{"formula": "TiO(SO4)", "sg": "Cc", "xc": "r2SCAN", "electronic permittivity": 3.62}
{"formula": "Ac2Ge3O9", "sg": "No. 197", "xc": "r2SCAN, of the electrons alone, at long wavelengths", "refractive index": 1.957, "birefringence": 0.000}
{"formula": "HfSeS", "sg": "No. 156", "xc": "r2SCAN", "Fröhlich coupling α of the electrons": 1.70, "binding of the electrons' large polaron [meV]": 48.0, "Fröhlich coupling α of the holes": 1.31, "binding of the holes' large polaron [meV]": 36.3, "mean energy of the longitudinal polar phonons [meV]": 28, "electronic permittivity behind the polarons": 7.99}
{"formula": "NaBrCl4", "sg": "No. 127", "xc": "r2SCAN", "electronic permittivity": 3.71, "lowest optical vibration [cm⁻¹]": 22, "highest vibration at Γ, with the longitudinal shift [cm⁻¹]": 329, "frequency of Na in step with its own copies [cm⁻¹]": 89}